Calculated properties

compound, case, method, remark, result
"bare, unpassivated NiSi(010) (space group No. 62, Pnma setting, b shortest)", "surface Si atom (bonded to 4 Ni and Si, and to Cl and Mo of the adsorbate; level with the adsorbate-free surface's top heavy atom) beside intact adsorbed MoCl5, 0.89 nm⁻² coverage", PBEsol ΔSCF on r²SCAN+rVV10 geometries, "its lab check passed, but had no case like this; the thin slab distorts; the surface is metastable, as it has a lower form; partly dissociated, with a bond stretched by over 18%; at best metastable, as a reacted form is lower", "core-level Si 2p3/2 binding energy (from the Fermi level, calibrated to one measured line) 100.18 eV; core-level Si 2p3/2 binding-energy shift (relative to the substrate's own line) 0.41 eV"
Si-terminated bare CoSi2(111) surface (outermost trilayer Si-Co-Si), "surface Si atom (bonded to 3 Co and 3 Si, and to S of the adsorbate; level with the adsorbate-free surface's top heavy atom) beside reacted SF4 (split into FS (on Co and Si) and 3 × F (on Si)), 0.91 nm⁻² coverage", PBEsol ΔSCF on r²SCAN+rVV10 geometries, "its lab check passed, but had no case like this; other products may be lower", "core-level Si 2p3/2 binding energy (from the Fermi level, calibrated to one measured line) 99.54 eV; core-level Si 2p3/2 binding-energy shift (relative to the substrate's own line) -0.03 eV"
amorphous SiO2 with 4.1 OH per nm², "Si atom (bonded to 2 H, and to O of the surface) of intact adsorbed SiH2, coverage 0.69 per nm²", PBEsol ΔSCF on r²SCAN+rVV10 geometries, "its lab check passed, but had no case like this; one small patch, and a learned potential made the glass; the surface is metastable, as it has a lower form; at best metastable, as a reacted form is lower", "core-level Si 2p3/2 binding energy (from the vacuum level of the adsorbate-free surface, calibrated to one measured line) 106.19 eV; core-level Si 2p3/2 binding-energy shift (relative to the substrate's own line) -2.39 eV"
clean Si(100)-p(2×2) surface with asymmetric dimers, "surface Si atom (bonded to 3 Si, and to O of the adsorbate; 1.4 Å below the adsorbate-free surface's top heavy atom) beside reacted N2O (split into N2 (with no bond to the surface) and O (on Si)), 0.85 nm⁻² coverage", r²SCAN ΔSCF on r²SCAN+rVV10 geometries, other products may be lower, "core-level Si 2p3/2 binding energy (from the vacuum level of the adsorbate-free surface, calibrated to one measured line) 105.04 eV; core-level Si 2p3/2 binding-energy shift (relative to the substrate's own line) 0.80 eV; initial-state part of the Si 2p3/2 shift (relative to the substrate's own line) 0.57 eV; final-state (screening) part of the Si 2p3/2 shift (relative to the substrate's own line) 0.23 eV"
"β-Si3N4(0001) (6.0 NH2/nm², 6.0 NH/nm²)", "surface Si atom (bonded to 3 N, and to Si of the adsorbate; 1.4 Å below the adsorbate-free surface's top heavy atom) beside reacted SiCl2 (turned into Cl2H2NSi (with NH2 from the slab, on Si)), 0.67 nm⁻² coverage", r²SCAN ΔSCF on r²SCAN+rVV10 geometries, "its lab check passed, but had no case like this; other products may be lower", "core-level Si 2p3/2 binding energy (from the vacuum level of the adsorbate-free surface, calibrated to one measured line) 104.54 eV; core-level Si 2p3/2 binding-energy shift (relative to the substrate's own line) -0.13 eV; initial-state part of the Si 2p3/2 shift (relative to the substrate's own line) 0.03 eV; final-state (screening) part of the Si 2p3/2 shift (relative to the substrate's own line) -0.16 eV"
bare α-Al2O3(0001), "Si atom (in SiH3; bonded to 3 H, and to O of the surface) of reacted SiH3Cl (split into SiH3 (on O) and Cl (on Al)), coverage 0.73 per nm²", r²SCAN ΔSCF on r²SCAN+rVV10 geometries, "its lab check passed, but had no case like this; other products may be lower", "core-level Si 2p3/2 binding energy (from the vacuum level of the adsorbate-free surface, calibrated to one measured line) 106.45 eV"
bare C54-TiSi2(001), "Si atom (bonded to 3 H, and to Si and Ti of the surface) of intact adsorbed Si2H6, coverage 0.64 per nm²", RPBE ΔSCF on r²SCAN+rVV10 geometries, "its lab check passed, but had no case like this; the thin slab distorts; the surface is metastable, as it has a lower form; partly dissociated, with a bond stretched by over 18%; at best metastable, as a reacted form is lower", "core-level Si 2p3/2 binding energy (from the Fermi level, calibrated to one measured line) 99.95 eV; core-level Si 2p3/2 binding-energy shift (relative to the substrate's own line) 0.87 eV"
bare TiN(100) surface, "Si atom (bonded to H and 3 Cl, and to N of the surface) of intact adsorbed SiHCl3, 0.86 nm⁻² coverage", RPBE ΔSCF on r²SCAN+rVV10 geometries, "its lab check passed, but had no case like this; at best metastable, as a reacted form is lower", "core-level Si 2p3/2 binding energy (from the Fermi level, calibrated to one measured line) 101.79 eV"
"Si0.5Ge0.5(100) surface with OH bound to the Si atom and H to the Ge atom of each dimer, on alternating sides of the row", "surface Si atom (bonded to O, Si and Ge, and to O of the adsorbate; 1.4 Å below the adsorbate-free surface's top heavy atom) beside reacted acetylacetone (enol) (inserted into a surface Ge-Si bond), 0.82 nm⁻² coverage", PBEsol ΔSCF on r²SCAN+rVV10 geometries, one random arrangement of the alloy; other products may be lower, "core-level Si 2p3/2 binding energy (from the vacuum level of the adsorbate-free surface, calibrated to one measured line) 105.31 eV; core-level Si 2p3/2 binding-energy shift (relative to the substrate's own line) 1.54 eV"
clean Mo(110) surface, "Si atom (in SiH; bonded to H, and to 3 Mo of the surface; one of 2 alike) of the adsorbed product of the step Si2H6 → SiH3* + SiH3*, 0.89 nm⁻² coverage", RPBE ΔSCF on r²SCAN+rVV10 geometries, "its lab check passed, but had no case like this; the product may have lower forms", "core-level Si 2p3/2 binding energy (from the Fermi level, calibrated to one measured line) 99.81 eV"
"Ru(0001), with a quarter layer of O in hcp hollows (2×2)", "Si atom (bonded to F and 3 C) of intact adsorbed SiMe3F, coverage 0.99 per nm²", RPBE ΔSCF on r²SCAN+rVV10 geometries, "its lab check passed, but had no case like this; the hole is probably overscreened in this small cell", "core-level Si 2p3/2 binding energy (from the Fermi level, calibrated to one measured line) 101.60 eV"